Calculated properties

With transition-state theory on RPBE//r2SCAN+rVV10, we obtain for the etch step (*N)2(*NH)SiF + HF(g) + HF(g) → (*N)(*NH)SiF2 + *NH + HF(g) (HF breaking the Si-N back bond (to *N), with a second HF as the proton's relay) on β-Si3N4(0001) slab capped with 6.0 OH/nm² and 6.0 NH/nm² (simulation cell of 1.50 nm²) (remark: r2SCAN+rVV10 missed its lab check on barriers; the surface is metastable, as it has a lower form) a log10 k (k in s⁻¹, reaction from the adsorbed state, 25 °C) of -11.0, a log10 k (k in s⁻¹, reaction from the adsorbed state, 250 °C) of -1.2 and a log10 k (k in s⁻¹, reaction from the adsorbed state, 600 °C) of 3.9.

Calculations on tetragonal P42/nmc HfO2 with Mg substituting 6.25% of the cation sites and charge-compensating vacancies on 3.12% of the O sites (lattice-matched to the polar phase's (111) plane under +2% biaxial strain, own minimum-energy orientation, cation disorder from a single Hf30Mg2O62 SQS) with r2SCAN+rVV10 (remark: the tetragonal cell is distorted, and is tetragonal only on average) yield a mean Mg charge state from Bader partitioning, positive for electron loss of 1.76 e.

With DD-PBE0 on HSE06 geometries, we obtain for a Re-for-Zn substitution in OZn (charge +3, spin 1, about C3v symmetry, nucleus: O with 1 Re at 1.86 Å and 3 Zn at 2.12 to 2.23 Å, 1.86 Å from the atom with the most spin, mean of 3 alike) a ¹⁷O Fermi contact term of -2.67 MHz, a ¹⁷O dipolar hyperfine coupling T (A∥ = a_iso + 2T) of -8.06 MHz, a ¹⁷O quadrupole coupling constant of 4.06 MHz and a Voronoi spin population of the atom of 0.090 electrons.

Calculations on CH3CH2CH2CH* on Al/Cu-terminated η2-CuAl(001), Miller indices in the b < c < a setting with rev-vdW-DF2 yield a Bader charge on the adsorbate (net) of -1.30 e, a work-function difference between the surface with and without the adsorbate, one adsorbate per 1.23 nm² of 0.05 eV and a harmonic ν_max of the adsorbate of 3004 cm⁻¹.

Calculations on an Os-for-Hf substitution in monoclinic HfO2 (spin-1 center in the +2 charge state, symmetry close to C1) with PBEsol on HSE06 geometries yield a summed spin population Σρ(Hf) of 0.04 electrons, a summed spin population Σρ(O) of 0.78 electrons and a summed spin population Σρ(Os) of 1.18 electrons.

With HISS, we obtain for interstitial H in cubic O3Y2 (total spin moment of 1 μB in the 0 charge state and 0 μB in the -1 charge state, with a metastable structure in the 0 charge state) (remark: one charge is never the lowest (negative U); the host also self-traps holes; such barriers missed their lab check, and real ones can be far lower) a classical h⁺ capture barrier (CCD curve crossing, q_initial = -1) of 0.16 eV and a non-radiative hole-capture barrier by Marcus theory, starting from charge state -1 of 0.08 eV.

Calculations on C interstitial near the nitrided SiO2/4H-SiC interface on the polar faces (5.9 Å into the 4H-SiC from interface 1, the Si face, (0001), of 4H-SiC against nitrided SiO2, bonded to 1 C + 2 Si at charge +2, bonded to 1 C + 3 Si at charge -2) with HSE06 hybrid DFT (remark: one site in one model; its rebonding leaves an atom further out short of a bond; this method missed its lab check) yield a thermodynamic transition level ε(-1/-2) relative to the valence band maximum of amorphous SiO2 of 5.06 eV and a (-1/-2) charge transition level below the CBM of amorphous SiO2 of 2.41 eV.

With r2SCAN meta-GGA, we obtain for the recoil ejection of H from the surface of H-passivated Ge(111) (one H per top-layer Ge) (T = 0 K, cell area A = 1.25 nm², outward recoil ⊥ surface, outermost H bound to 1 surface Ge) (remark: Bader's method divides the host's own bonds unreliably) an average Bader charge on the bonded Ge neighbours prior to recoil of 0.28 e.

Calculations on an orthorhombic (Pca2_1) ZrO2(001) ferroelectric capacitor with Ti-terminated TiN(111) electrodes at zero bias (8 cation planes thick, rock-salt TiN strained to fit the film, abrupt single-domain model, polarization counted from cubic fluorite, with 1/2 O added and 1/2 H added for each outermost cation at its top interface, polarized away from the top interface) with r2SCAN+rVV10 (remark: not checked against measurements; includes any change in the interface's reconstruction) yield a reaction energy for hydroxylating the stoichiometric interface from O2 and H2 at 0 K, uncorrected of -5.96 eV per OH added.

Calculations on the gas-phase silylation Cu(dmap)2 + Si2H6 → Cu(SiH3)(dmap) + SiH3OCH(CH2N(CH3)2)(CH3) (dmap: 1-dimethylamino-2-propoxide) with PBE0-D3(BJ)//ωB97X-D3(BJ) (remark: not checked against measurements) yield an enthalpy of the doublet transition state relative to the separated reactants at 298 K of 26.7 kJ/mol.

Calculations on Au occupying a lattice site of Si with additional H near the interface between a film of SiO2 and its Si(001) substrate (Si side of interface 1, d = 3.6 Å) with r2SCAN meta-GGA (remark: one site in one model; shallow levels aren't counted) yield a preferred charge state for a Fermi level at the Si valence-band edge of 0.00 e and a stable charge state at the Si CBM of -1 e.

With a mean-field microkinetic model on optB88-vdW//rev-vdW-DF2 (worse than guessing on published processes), we obtain for thermal ALD of MoSi2 on Mo/Si-terminated tetragonal MoSi2(110) from Mo(C6H6)2, then SiHCl3, then H2 (doses: 10 Pa for 2 s then 100 Pa for 10 s then 100 Pa for 10 s, with 5 s purges) (remark: this model missed its lab check; the model has no sink for the precursor's carbon, so any that stays limits growth; some by-products' volatility is assumed; self-limited growth, with solid SiC favoured) a net growth per cycle (GPC) of Mo at 300 °C of 0.55 atoms/nm² and a net growth per cycle (GPC) of Si at 300 °C of 1.1 atoms/nm².

Calculations on the gas-phase ligand exchange Sc(N(CH3)2)3 + Zn(C2H5)2 → Sc(N(CH3)2)2(C2H5) + Zn(N(CH3)2)(C2H5) with ωB97X-D3(BJ) yield an entropy change of the reaction at 298 K and 1 bar of 22.2 J/(mol K) and a zero-point vibrational energy contribution to the heat of reaction of -3.1 kJ/mol.

With HSE06+rVV10 on r2SCAN+rVV10 geometries, we obtain for Cd adatom on a free-standing 1T-ZrS2 monolayer with a nearest-neighbour S divacancy across the layer, one vacancy in the top and one in the bottom face (remark: not checked against measurements; the empty opening is metastable) a barrier to cross the sheet from its landing position of 1.56 eV.

With r2SCAN meta-GGA, we obtain for an O atom (bonded to 3 Ga; 2.45 Å from the defect) at an O vacancy with two H 4.2 and 7.2 Å away (charge +2; as one H on metal and a hydroxyl; the missing O was bonded to 3 Ga; the metals nearest to the vacant site are Ga at 1.9 Å, Ga at 2.2 Å, Ga at 2.3 Å, Ga at 3.0 Å and Ga at 3.0 Å) in amorphous ternary oxide containing indium and gallium in a mole ratio of 1 to 5 (remark: such values missed their lab check; a learned potential made the glass) a ¹⁷O quadrupole coupling constant (C_Q) of 4.72 MHz and a quadrupolar asymmetry of 0.85.

Calculations on intermediate 1 for H3PO4-assisted Si-N hydrolysis of Si(OH)3-NHSiF3 (Si3N4 cluster model) in water (3 further explicit waters, etchant at 1 mol/L, associative path; at this point: adduct) with B3LYP-D4/C-PCM yield a r(Si–N_leaving) of 2.003 Å.

With RPBE on rescaled r2SCAN geometries, we obtain for a free-standing 0.73 nm thick (100) film of PtAl (P213) (6 atomic layers, both faces Al/Pt-terminated and cut 0.92 Å above the next Al/Pt layer, with 4.2 F atoms/nm² adsorbed in an ordered layer on the top face, 300 K, current along the more conductive in-plane <100> axis) (remark: not checked against measurements) a ballistic-limit G/W of 3.69 G₀/nm, a Sharvin conductance per unit area of 0.386 ×10¹⁵ S/m², a ballistic G/A as a fraction of the bulk value of 1.66, an electrical conductivity normalized to the bulk value for the same constant relaxation time of 1.68 and a G_bal/G_bal,clean along the same crystal direction of 0.805.

Calculations on Sc on Ga's site next to interstitial N in wurtzite GaN (P63mc) (charge +2, spin 1/2, about Cs symmetry, nucleus: Ga with 4 N at 1.91 to 2.01 Å, 4.54 Å from the atom with the most spin, mean of 2 alike) with HSE06 hybrid DFT yield a Voronoi spin population of the atom of 0.002 electrons, a PAW-sphere p spin population of the atom of 0.001 electrons and an atomic d spin population ρ_d (PAW sphere) of 0.001 electrons.

With r2SCAN meta-GGA, we obtain for scandium-doped HfO2, antipolar orthorhombic phase (Pbca), 12.5% of cation sites doped, 3.12% of oxygen sites vacant as compensation (lattice-matched to the polar phase's (111) plane under +2% biaxial strain, own minimum-energy orientation, cation disorder from a single Hf28Sc4O62 SQS) (remark: not checked against measurements) a shortest pseudocubic lattice parameter of 5.086 Å, a length of the middle pseudocubic axis of 5.097 Å and a pseudocubic long-axis length of 5.260 Å.

Calculations on Ru at the Σ9 (114)[1-10] symmetric tilt grain boundary in bcc W (substituting on the most compressed W site, one solute atom per 0.85 nm²) with r2SCAN meta-GGA (remark: this method missed its lab check) yield a solute binding energy relative to a substitutional site in bulk W, negative if bound of -1.51 eV.

With DD-PBE0 on HSE06 geometries, we obtain for Sc on Si's site next to Ti on Si's site in 4H-SiC (P63mc) (4H polytype, charge 0, spin 1/2, on the quasi-cubic site of Si and the quasi-cubic site of Si, about C1 symmetry, nucleus: Ti with 4 C at 1.93 to 2.02 Å, part of the defect, 5.13 Å from the atom with the most spin) a Voronoi spin population of the atom of -0.003 electrons.

With optB86b-vdW on r2SCAN geometries, we obtain for Nb migration by the vacancy mechanism in RuAl (Pm-3m) (starting from Nb on Ru's site and a vacancy of Ru, whose lowest pair has Nb moved to Al's site) (remark: not checked against measurements; an upper bound; activation energies built on it missed their lab check) a 3D migration barrier of 2.68 eV and a maximum saddle-point energy of the dopant-moving jumps, with the lowest dopant–vacancy pair as zero of 1.82 eV.

With ωB97M-V//r2SCAN+rVV10, we obtain for the etch reaction 1/2 La2O3(s) + 3 CH3COOH(g) → La(CH3COO)3(g) + 1.5 H2O(g) of periodic bulk crystal of La2O3 (P-3m1) (remark: only r2SCAN+rVV10 has a lab check's verdict) a ΔE_rxn per atom removed (overall reaction) of 0.13 eV.

With harmonic transition-state theory on rev-vdW-DF2, we obtain for the reaction Si3H8* → SiH3SiHSiH3* + H* on Ni/Si-terminated NiSi(111) precovered with 1.9 acac per nm² (1.54 nm² cell, acac: acetylacetonate) (remark: this method missed its lab check on clean surfaces' barriers; an adsorbed state may be short-lived) a 200 °C forward rate constant, log10(k/s⁻¹) of 12.7, a 300 °C forward rate constant, log10(k/s⁻¹) of 12.7 and a 400 °C forward rate constant, log10(k/s⁻¹) of 12.6.

Calculations on an O atom (bonded to 1 In and 2 Ga; 3.51 Å from the defect) at an O vacancy (charge +2; the missing O was bonded to 1 Ga and 2 Zn; nearest metals Zn at 2.4 Å, Zn at 2.5 Å, Ga at 3.0 Å, Zn at 3.1 Å and Ga at 3.3 Å) in amorphous oxide with a metal composition of In:Ga:Zn = 1:1:2 with LAK on r2SCAN geometries (remark: such values missed their lab check; a learned potential made the glass) yield a ¹⁷O quadrupole coupling constant (C_Q) of 5.06 MHz.

Calculations on the second intermediate in the aqueous cleavage of the Si-Si bond of Si(SiH3)(OH)2-SiH3 (a cluster model of silicon) by water (6 further explicit waters, in pure water, associative path; at this point: with the bond broken and a new group on the center) with B3LYP-D4/C-PCM yield a Si–Si(leaving group) distance of 4.281 Å.

Calculations on the band of the symmetric C-H stretch of CH3 bonded to C (2 modes per cell) at the reacting site after the step Ru(dmbd)(CO)3 → Ru(dmbd)(CO)2* + CO* (dmbd = 2,3-dimethylbutadiene) on Al(111) with no preadsorbed species (in-plane cell area of 1.1 nm²) with r2SCAN+rVV10 (remark: not checked against measurements; the product may have lower forms) yield an I_IR per cell (E ⊥ surface) of 6.8 km/mol.

Calculations on a wurtzite Al0.67Sc0.33N(0001) thin-film capacitor with its top and bottom Mo(110) electrodes shorted together (8 cation planes thick, ordered alloy with zigzag chains of the rarer cation, bcc Mo strained to fit the film, abrupt single-domain model, with Al in place of all the outermost cations at its top interface, polarized away from the top interface) with RPBE on r2SCAN+rVV10 geometries (remark: not checked against measurements) yield an electron barrier shift ΔΦ_e at the upper interface (nonstoichiometric minus stoichiometric) of -0.08 eV.

With r2SCAN meta-GGA, we obtain for InN (P63mc) (wurtzite-type, stretched along [0001] with transverse and shear stresses relaxed to zero) a [2-1-10] lateral strain at a longitudinal tensile strain of 1% of -0.3 %, a [2-1-10] lateral strain at a longitudinal tensile strain of 2.5% of -0.6 %, a [2-1-10] lateral strain at a longitudinal tensile strain of 5% of -1.2 %, a [2-1-10] lateral strain at a longitudinal tensile strain of 7.5% of -1.7 %, a [2-1-10] lateral strain at a longitudinal tensile strain of 10% of -2.1 % and a [2-1-10] lateral strain at a longitudinal tensile strain of 12.5% of -2.3 %.

Calculations on an O atom (bonded to 3 In and 1 Ga; 2.79 Å from the defect) at an O vacancy (charge 0; the missing O was bonded to 2 Ga and 1 Zn; nearest metals Ga at 1.5 Å, Ga at 1.7 Å, Zn at 2.1 Å, Ga at 3.2 Å and In at 3.5 Å) in amorphous oxide with a metal composition of In:Ga:Zn = 10:1:1 with r2SCAN meta-GGA (remark: not checked against measurements; a learned potential made the glass; it may ionize in a larger cell; with the core hole its sign may differ) yield an O 1s binding energy shift in the initial-state approximation, relative to the O mean in the pristine film of 0.33 eV and a change in the atom's initial-state O 1s binding energy on introducing the defect of -0.04 eV.

Calculations on a defect pair of a Ti-for-Mg substitution and a B-for-Mg substitution in MgO (charge 0, spin 3/2, about C1 symmetry, nucleus: O with 1 B at 1.54 Å and 5 Mg at 2.08 to 2.33 Å, 4.44 Å from the atom with the most spin) with HSE06 hybrid DFT (remark: a state with opposed spins is lower; the ground state is unsure) yield a PAW-sphere p spin population of the atom of 0.021 electrons.

Calculations on the reaction of SiHCl(OCH3)2 with CH3OH to form SiH(OCH3)3 and HCl in the gas phase with CCSD(T)//ωB97X-D3(BJ) yield an enthalpy of reaction at 298 K of -12.2 kJ/mol.